Calculated properties

An O atom (bonded to 1 Ga and 2 Zn; 2.54 Å from the defect) at an O vacancy holding one H (charge -1; as H on metal; the missing O was bonded to 1 Ga and 2 Zn; nearest metals Zn at 1.8 Å, Zn at 2.5 Å, Ga at 2.7 Å, Zn at 3.4 Å and Ga at 3.8 Å) in amorphous InGaZnO4 of low density (5.53 g/cm³) was studied in HSE06 on r2SCAN geometries (remark: such values missed their lab check; a learned potential made the glass; metals trap two of the electrons, and in HSE06 such forms are almost never as stable as charge +1), where its quadrupole coupling C_Q of ¹⁷O equals 4.55 MHz.